Simulation summary

formula & symmetry & system & theory & average distance from each atom to its closest neighbor [Å] & z_max − z_min of the slab's atomic positions [Å] & min. internuclear distance [Å] \\
\hline
LaRu2P2 & I4/mmm & (101) surface, 7.5 Å film & DFT (PBEsol) & 2.459 & 6.415 & 2.265 \\